rutile GeO2 (P42/mnm), Hg on Ge's site, charge +1, spin 1/2, about D2h symmetry, nucleus: Ge with 6 O at 1.83 to 1.91 Å, 3.5 Å from the atom with the most spin, mean of 4 alike by hybrid DFT (HSE06) → ⁷³Ge quadrupolar coupling constant 26.4 MHz, electric field gradient asymmetry parameter 0.26, Voronoi spin population of the atom 0.000 electrons, local s-channel spin population (PAW-sphere projection) -0.001 electrons, N_d↑ − N_d↓ in the atom's PAW sphere 0.002 electrons